{"formula": "monoclinic Au2Br3IK6", "sg": "C2", "xc": "r²SCAN", "orientationally averaged effective hole mass (harmonic average) [m0]": 3.259}
{"formula": "monoclinic O3S3Sn4", "sg": "Cm", "xc": "r2SCAN+rVV10", "orientationally averaged effective hole mass (harmonic average) [m0]": 0.980, "maximum phonon frequency at Γ (simulation cell) [1/cm]": 569.0}
{"formula": "monoclinic BrCl3Cs2InK", "sg": "Pm", "xc": "r²SCAN", "remark": "doubtful", "orientationally averaged effective hole mass (harmonic average) [m0]": 1.478}
{"formula": "rhombohedral ClLi4N", "sg": "R-3m", "case": "(0001) plane strained biaxially by +1%", "xc": "GGA-PBEsol", "remark": "doubtful", "orientationally averaged effective hole mass (harmonic average) [m0]": 0.960}
{"formula": "tetragonal Ga2GeMgN4", "sg": "I-42m", "xc": "TM", "orientationally averaged effective hole mass (harmonic average) [m0]": 0.500}
{"formula": "LuYTa2O8", "sg": "P2", "xc": "N12", "orientationally averaged effective hole mass (harmonic average) [m0]": 2.098}
{"formula": "tetragonal AgBr4CoCu", "sg": "I-4", "xc": "r²SCAN", "remark": "doubtful", "orientationally averaged effective hole mass (harmonic average) [m0]": 2.578}
{"formula": "triclinic AuPSSe", "sg": "P1", "xc": "HSE06+D3(BJ)", "orientationally averaged effective hole mass (harmonic average) [m0]": 0.611, "enthalpy of mixing ΔH_mix from the Cm end members AuPS2 and AuPSe2 [meV per atom]": 4.176}
{"formula": "hexagonal BaCdOSe", "sg": "P6_3mc", "xc": "rMS-RPBEl", "orientationally averaged effective hole mass (harmonic average) [m0]": 0.444}
{"formula": "rhombohedral Cl6SnZr", "sg": "R-3", "xc": "TASK", "remark": "doubtful", "orientationally averaged effective hole mass (harmonic average) [m0]": 1.306}
{"formula": "YSeI", "sg": "Pmmn", "xc": "r2SCAN+rVV10", "remark": "doubtful", "orientationally averaged effective hole mass (harmonic average) [m0]": 0.840}
{"formula": "rhombohedral CdLi2MgN2", "sg": "R3m", "xc": "GGA-PBEsol", "orientationally averaged effective hole mass (harmonic average) [m0]": 0.340, "modulus of rigidity (Hill average) [GPa]": 56.23, "E_Hill [GPa]": 141.9, "elastic stiffness coefficient c11 [GPa]": 168.1, "elastic stiffness coefficient c12 [GPa]": 45.04}
{"formula": "Li2NaTa3O9", "sg": "P-3m1", "xc": "r2SCAN+D3(BJ)-ATM", "orientationally averaged effective hole mass (harmonic average) [m0]": 1.682}
{"formula": "orthorhombic BeS2SeTeZn3", "sg": "Pmm2", "xc": "r²SCAN", "remark": "doubtful", "orientationally averaged effective hole mass (harmonic average) [m0]": 0.472}
{"formula": "monoclinic GeK2MgS3Se", "sg": "Cm", "xc": "r²SCAN", "orientationally averaged effective hole mass (harmonic average) [m0]": 0.943, "maximum phonon frequency at Γ (simulation cell) [1/cm]": 389.8, "enthalpy of mixing ΔH_mix from the I-42m end members K2MgGeSe4 and K2MgGeS4 [meV per atom]": 4.058}
{"formula": "tetragonal CdSb2Si", "sg": "I-42d", "xc": "GGA-PBEsol", "remark": "doubtful: the gap is so narrow that the bands may be inverted", "orientationally averaged effective hole mass (harmonic average) [m0]": 0.045}
{"formula": "tetragonal Ba3O4Pt", "sg": "I4/mmm", "xc": "GGA-PBEsol", "remark": "doubtful", "orientationally averaged effective hole mass (harmonic average) [m0]": 2.695}
{"formula": "monoclinic CoO8S2Sr", "sg": "C2/m", "xc": "r2SCAN+rVV10", "remark": "doubtful", "orientationally averaged effective hole mass (harmonic average) [m0]": 7.981}
{"formula": "hexagonal CdMgSSe", "sg": "P6_3mc", "xc": "r²SCAN", "orientationally averaged effective hole mass (harmonic average) [m0]": 0.432}
{"formula": "monoclinic O7Sb2Te2", "sg": "C2/m", "xc": "HSE", "remark": "doubtful", "orientationally averaged effective hole mass (harmonic average) [m0]": 1.215}
{"formula": "Li2GaScO4", "sg": "I-4", "xc": "HSEsol", "remark": "doubtful", "orientationally averaged effective hole mass (harmonic average) [m0]": 6.527}
{"formula": "tetragonal ordered AlSb0.5As0.5", "sg": "P-4m2", "case": "1:1 superlattice", "xc": "GGA-PBEsol", "orientationally averaged effective hole mass (harmonic average) [m0]": 0.190, "modulus of rigidity (Hill average) [GPa]": 33.41, "E_Hill [GPa]": 84.88, "ν_VRH": 0.270, "Vickers hardness (empirical model) [GPa]": 5.045, "aggregate compressional wave velocity VP [km/s]": 5.139}
{"formula": "KNaMg2As2", "sg": "P4mm", "xc": "WC", "remark": "doubtful", "orientationally averaged effective hole mass (harmonic average) [m0]": 0.297}
{"formula": "La4Te3SeS3", "sg": "C2", "xc": "r²SCAN", "remark": "doubtful", "orientationally averaged effective hole mass (harmonic average) [m0]": 0.827}